First-principles data

formula; space group; functional; volume [Å³ per atom]
Ni₃SiO₅; P2₁/m; r2SCAN+U; 11